Calculations on InGaN2 (110) [wurtzite (10-10)] deposited on Bi2O2Se (112) with r2SCAN+rVV10 with HSE06 band edges yield a valence-band offset (film minus the substrate) of -0.115 eV and a conduction-band offset (film minus the substrate) of 0.531 eV.
With r2SCAN+rVV10, we obtain for Fm-3m Ar(111) on C2/c CaGa4O7(100) an ideal work of separation (W_sep) of 0.185 J m-2, a shortest interfacial contact distance of 3.15 Å and an interfacial dipole of -0.311 eV.